Calculated properties

Compound; Space group; Theory; Lattice parameter a [Å]
RuMnTiSi; F-43m, #216; r2SCAN meta-GGA; 5.870